First-principles data

With DFT-HSE06, we obtain for MgSO3 (Pnma, orthorhombic) a calculated Eg of 6.6 eV.
Calculations on Be2TeSe (I-42d, tetragonal) with DFT-r2SCAN yield a mean Be Bader volume of 2.7 Å3, a mean Te Bader volume of 40.1 Å3 and a mean Se Bader volume of 33.8 Å3.